Computed values

[DFT (r2SCAN)] Au5Ti (Cmmm) (remark: without LO-TO splitting): top zone-centre optical mode = 203 1/cm